DFT results

Crystal & Space group & Case & Method & Remark & Result \\
\hline
ZrSiO$_4$ glass & - & reaction Si-O + H2 → Si-H + H-O of one molecule with one Si-O bond, at one 1.59 Å bond chosen for a low-energy saddle point, where the Si under attack has 4 O neighbours and the leaving O has 1 Si and 1 Zr, its other bond lying at 126° to this one & PBE0-D3(BJ) on r²SCAN+rVV10 geometries & the same calculation in r2SCAN+rVV10 missed its lab check on reaction energies; a learned potential made the glass; other bonds change too; the search is unsure in glasses with a metal; the attacked bond doesn't fully break & energy change on reaction, starting from the free gas and the gas-free glass (negative when favoured) 1.08 eV \\
zinc-blende SiGe & F-43m & Ag on Si's site, an ordered alloy, charge -1, spin 1, about C3v symmetry, nucleus: Ge with 3 Si at 2.36 to 2.37 Å and 1 Ag at 2.44 Å, 2.44 Å from the atom with the most spin & hybrid DFT (HSE06) & the ground state is unsure; rough, as it's sensitive to the k-mesh; the isotropic part lacks core polarization & isotropic ⁷³Ge hyperfine constant 6.62 MHz; b(⁷³Ge) (hyperfine tensor with A∥ = a + 2b) 0.17 MHz \\
ScAl & Pm$\bar{3}$m & unsupported (100) film with a thickness of 1.86 nm, made, 11-atomic-layer slab, Al termination on both surfaces, 300 K, current ∥ [010] & RPBE on rescaled r²SCAN geometries & not checked against measurements & G$_{ball}$/W 9.61 G₀/nm; G$_{ballistic}$/A 0.397 ×10¹⁵ S/m²; conductance per unit cross section relative to bulk in the ballistic limit 1.05; electrical conductivity normalized to the bulk value for the same constant relaxation time 1.05 \\
otherwise H-covered 4H-SiC(0001) & - & reaction H(g) + SiH3* → SiH2* + H2(g) (abstraction by a radical) at a surface Si atom, H bonded to a neighbouring Si, A = 0.98 nm² per cell & ωB97M-V//r²SCAN+rVV10 & not checked against measurements & E$_{ads}$ of the unreacted molecule (negative = bound) -0.01 eV; energy change on going from the separated reactants to the separated products -0.74 eV; E(adsorbed products) − E(separated reactants), before desorption -0.79 eV; desorption energy of the gas-phase product 0.05 eV \\